Calculated properties

Crystal	Symmetry	Functional	Average DOS within approximately ±0.4 eV of the Fermi level [states/eV per atom]
Ag5Pd	P2/m	HSE06	0.219